formula & symmetry & functional & result \\
\hline
triclinic C₁₂H₁₈N₄O₆U & P1̄ & r²SCAN + SOC & spin splitting of the valence band 0.00 meV; valence-band spin-splitting coefficient α 0.00 eV Å; spin splitting of the conduction band 0.00 meV; spin-splitting parameter α of the conduction band 0.00 eV Å \\
monoclinic rubidium lithium cerium selenide Rb₃LiCe₂Se₆ & C2/m & r²SCAN + SOC & spin splitting of the valence band 0.00 meV; valence-band spin-splitting coefficient α 0.00 eV Å; spin splitting of the conduction band 0.00 meV; spin-splitting parameter α of the conduction band 0.00 eV Å \\
trigonal rubidium lead lanthanum chloride RbPbLaCl₆ & P3̄1c & r²SCAN + SOC & spin splitting of the valence band 0.00 meV; valence-band spin-splitting coefficient α 0.00 eV Å; spin splitting of the conduction band 0.00 meV; spin-splitting parameter α of the conduction band 0.00 eV Å \\
rhombohedral cesium silver magnesium bromide Cs₂Ag₂MgBr₆ & R3̄m & r²SCAN + SOC & spin splitting of the valence band 0.00 meV; valence-band spin-splitting coefficient α 0.00 eV Å; spin splitting of the conduction band 0.00 meV; spin-splitting parameter α of the conduction band 0.00 eV Å \\
orthorhombic silver magnesium fluoride AgMgF₃ & Pnma & r²SCAN + SOC & spin splitting of the valence band 0.00 meV; valence-band spin-splitting coefficient α 0.00 eV Å; spin splitting of the conduction band 0.00 meV; spin-splitting parameter α of the conduction band 0.00 eV Å \\
tetragonal RbNa₂PS₄ & P4̄2₁c & r²SCAN + SOC & spin splitting of the valence band 7 meV; valence-band spin-splitting coefficient α 0.07 eV Å; spin splitting of the conduction band 0.00 meV \\
RbKBeBr4 & P21/m & r²SCAN + SOC & spin splitting of the valence band 0.00 meV; valence-band spin-splitting coefficient α 0.00 eV Å; spin splitting of the conduction band 0.00 meV; spin-splitting parameter α of the conduction band 0.00 eV Å \\
BaSr(O2)2 & C2/m & r²SCAN + SOC & spin splitting of the valence band 0.00 meV; valence-band spin-splitting coefficient α 0.00 eV Å; spin splitting of the conduction band 0.00 meV; spin-splitting parameter α of the conduction band 0.00 eV Å \\
K2MoO2S2 & C2/c & r²SCAN + SOC & spin splitting of the valence band 0.00 meV; valence-band spin-splitting coefficient α 0.00 eV Å; spin splitting of the conduction band 0.00 meV; spin-splitting parameter α of the conduction band 0.00 eV Å \\
triclinic C₄H₅N₃S & P1̄ & r²SCAN + SOC & spin splitting of the valence band 0.00 meV; valence-band spin-splitting coefficient α 0.00 eV Å; spin splitting of the conduction band 0.00 meV; spin-splitting parameter α of the conduction band 0.00 eV Å \\
tetragonal calcium zinc nitride Ca₂ZnN₂ & I4/mmm & r²SCAN + SOC & spin splitting of the valence band 0.00 meV; valence-band spin-splitting coefficient α 0.00 eV Å; spin splitting of the conduction band 0.00 meV; spin-splitting parameter α of the conduction band 0.00 eV Å \\
Tl3I2Cl & C2/c & r²SCAN + SOC & spin splitting of the valence band 0.00 meV; valence-band spin-splitting coefficient α 0.00 eV Å; spin splitting of the conduction band 0.00 meV; spin-splitting parameter α of the conduction band 0.00 eV Å \\
monoclinic Ca₁₀VO₄(PO₄)₅F₂ & Pm & r²SCAN + SOC & spin splitting of the valence band 2 meV; spin splitting of the conduction band 3 meV \\
triclinic C₁₄H₁₁Br₂Cu₂N₅ & P1̄ & r²SCAN + SOC & spin splitting of the valence band 0.00 meV; valence-band spin-splitting coefficient α 0.00 eV Å; spin splitting of the conduction band 0.00 meV; spin-splitting parameter α of the conduction band 0.00 eV Å \\
monoclinic C₂₇H₁₈Br₂ & C2 & r²SCAN + SOC & spin splitting of the valence band 1 meV; spin splitting of the conduction band 0.00 meV \\
Ca3AlP3 & Pnma & r²SCAN + SOC & spin splitting of the valence band 0.00 meV; valence-band spin-splitting coefficient α 0.00 eV Å; spin splitting of the conduction band 0.00 meV; spin-splitting parameter α of the conduction band 0.00 eV Å \\
rhombohedral magnesium platinum fluoride MgPtF₆ & R3̄ & r²SCAN + SOC & spin splitting of the valence band 0.00 meV; valence-band spin-splitting coefficient α 0.00 eV Å; spin splitting of the conduction band 0.00 meV; spin-splitting parameter α of the conduction band 0.00 eV Å \\
orthorhombic Mg₂(OH)₃Cl & Pnma & r²SCAN + SOC & spin splitting of the valence band 0.00 meV; valence-band spin-splitting coefficient α 0.00 eV Å; spin splitting of the conduction band 0.00 meV; spin-splitting parameter α of the conduction band 0.00 eV Å \\
monoclinic C₂₀H₁₈ & C2 & r²SCAN + SOC & spin splitting of the valence band 0.00 meV; spin splitting of the conduction band 0.00 meV \\
NaGa2I3 & I4/mmm & r²SCAN + SOC & spin splitting of the valence band 0.00 meV; valence-band spin-splitting coefficient α 0.00 eV Å; spin splitting of the conduction band 0.00 meV; spin-splitting parameter α of the conduction band 0.00 eV Å \\
triclinic strontium tantalum oxide Sr₆Ta₂O₁₁ & P1 & r²SCAN + SOC & spin splitting of the valence band 0.00 meV; spin splitting of the conduction band 0.00 meV \\
Cs2HfCl4F2 & C2/m & r²SCAN + SOC & spin splitting of the valence band 0.00 meV; valence-band spin-splitting coefficient α 0.00 eV Å; spin splitting of the conduction band 0.00 meV; spin-splitting parameter α of the conduction band 0.00 eV Å \\
tetragonal Ca₈As₅H & I4̄ & r²SCAN + SOC & spin splitting of the valence band 0.00 meV; spin splitting of the conduction band 0.00 meV \\
trigonal barium zirconium titanium oxide Ba₃ZrTi₂O₉ & P3̄m1 & r²SCAN + SOC & spin splitting of the valence band 0.00 meV; valence-band spin-splitting coefficient α 0.00 eV Å; spin splitting of the conduction band 0.00 meV; spin-splitting parameter α of the conduction band 0.00 eV Å \\
monoclinic NaHfO(PO₄) & C2/c & r²SCAN + SOC & spin splitting of the valence band 0.00 meV; valence-band spin-splitting coefficient α 0.00 eV Å; spin splitting of the conduction band 0.00 meV; spin-splitting parameter α of the conduction band 0.00 eV Å \\
monoclinic AgPO₄ & C2/c & r²SCAN + SOC & spin splitting of the valence band 0.00 meV; valence-band spin-splitting coefficient α 0.00 eV Å; spin splitting of the conduction band 0.00 meV; spin-splitting parameter α of the conduction band 0.00 eV Å \\
triclinic As₂Se₂Cl & P1̄ & r²SCAN + SOC & spin splitting of the valence band 0.00 meV; valence-band spin-splitting coefficient α 0.00 eV Å; spin splitting of the conduction band 0.00 meV; spin-splitting parameter α of the conduction band 0.00 eV Å \\
Cs2SeI2Br4 & I4/mmm & r²SCAN + SOC & spin splitting of the valence band 0.00 meV; valence-band spin-splitting coefficient α 0.00 eV Å; spin splitting of the conduction band 0.00 meV; spin-splitting parameter α of the conduction band 0.00 eV Å \\
monoclinic Cd₃(SeO₃)₂Cl₂ & C2/m & r²SCAN + SOC & spin splitting of the valence band 0.00 meV; valence-band spin-splitting coefficient α 0.00 eV Å; spin splitting of the conduction band 0.00 meV; spin-splitting parameter α of the conduction band 0.00 eV Å \\
monoclinic Ac₅As₂O₁₀Cl & C2/m & r²SCAN + SOC & spin splitting of the valence band 0.00 meV; valence-band spin-splitting coefficient α 0.00 eV Å; spin splitting of the conduction band 0.00 meV; spin-splitting parameter α of the conduction band 0.00 eV Å \\
tetragonal zirconium osmium platinum antimonide Zr₂OsPtSb₂ & I4̄2d & r²SCAN + SOC & spin splitting of the valence band 0.00 meV; spin splitting of the conduction band 0.00 meV \\
orthorhombic mercury cadmium sulfide Hg₂CdS₃ & Cmc2₁ & r²SCAN + SOC & spin splitting of the valence band 0.00 meV; valence-band spin-splitting coefficient α 0.14 eV Å; spin splitting of the conduction band 0.00 meV; spin-splitting parameter α of the conduction band 0.07 eV Å \\